Computed values

Compound	Space group	Case	Theory	Remark	Substitution energy [eV]
InGaSb2	P1, no. 1	Te replacing Sb (next to 2 Ga and 2 In), 1 of 18 replaced	DFT (PBE)	doubtful: it includes the strain energy of another functional's geometry	-0.31
TaNbC2	R-3m, no. 166	vanadium replacing Nb, 1 of 7 replaced	DFT (PBEsol)	-	0.54
cubic STO	-	La replacing Sr, 1 of 8 replaced	TPSS	doubtful: it includes the strain energy of another functional's geometry	-1.19
TiNb3Mo2C3	P3m1	Ta substituting for Ti, 1 in 4	DFT-LDA	doubtful: it includes the strain energy of another functional's geometry	0.05
Cs2PdC2	P-3m1	B substituting for C, 1 in 12	DFT (PBEsol)	doubtful: it includes the strain energy of another functional's geometry	1.36
ScBiSb2Se6	-	Mn replacing Sc in a sheet, 1 of 4 replaced	r2SCAN meta-GGA	-	3.34
YScGaN3	P3m1, no. 156	Zn replacing Ga, 1 of 4 replaced	DFT (PBE)	doubtful: it includes the strain energy of another functional's geometry	1.39
Mg2SO	P4/mmm, no. 123	N replacing S, 1-in-8 doping, with +0.5% equibiaxial strain parallel to (001)	PET-MAD-S 1.6+D3(BJ) (machine-learned potential)	-	1.88
silicon carbide	P3m1, no. 156	Sb replacing Si (site 3 of 5), 1 of 20 replaced	r2SCAN meta-GGA	doubtful	4.94
PdAu	P4/nmm, no. 129	Cd replacing Pd, 1 of 16 replaced	LAK	doubtful: it includes the strain energy of another functional's geometry	-1.17
SiGe	R-3m, no. 166	P replacing Ge (next to 4 Ge), 1 of 16 replaced	DFT (PBE)	-	0.37
AlIn3As4	P-43m, no. 215	Cd replacing Al, 1 of 4 replaced	MACE-MPA-0 (machine-learned potential)	-	0.53
α-silicon nitride	-	Ga replacing Si (site 1 of 2), 1 of 12 replaced	DFT (PBE)	-	3.76
Ga2AlAs3	P63mc, no. 186	Cd replacing Ga (site 2 of 2), 1 of 12 replaced	DFT-LDA	doubtful: it includes the strain energy of another functional's geometry	1.12
ScGa2AlO6	R3, no. 146	Zn replacing Ga (site 2 of 2), 1 of 8 replaced	optB88-vdW	doubtful: it includes the strain energy of another functional's geometry	2.52
gold	-	substitutional Ag impurity, 1 of 27 replaced	PBE+D3(BJ)	doubtful: it includes the strain energy of another functional's geometry	-0.18
2H-SnS2	P-3m1	Hf substituting for Sn, 1 in 9	PBE+D3(BJ)	-	-2.88
WTi3O8	Cmmm, no. 65	Ta replacing Ti (site 1 of 2), 1 of 6 replaced	DFT (PBE)	-	1.23
Ti2MoSi6	C222, no. 21	Nb replacing Mo, 1 of 4 replaced	PET-OMat-S (machine-learned potential)	-	-0.04
NbSiC2	R3m, no. 160	In replacing Si, 1 of 7 replaced	DFT (PBE)	doubtful: it includes the strain energy of another functional's geometry	1.36
HfZrO4	P-4m2	La substituting for Hf, 1 in 4	MACE-MPA-0+D3(BJ) (machine-learned potential)	-	2.29
Ni8GeSi3	Pm, no. 6	Zn replacing Ni (site 5 of 8), 1 of 16 replaced	DFT (PBEsol)	-	1.34
ZrPtS4	P3m1, no. 156	Nb replacing Zr, 1 of 4 replaced	PBE+D3(BJ)	-	1.78
WMoSe4	P-6m2, no. 187	Ta replacing W, 1 of 4 replaced	DFT (PBE)	doubtful: it includes the strain energy of another functional's geometry	-0.69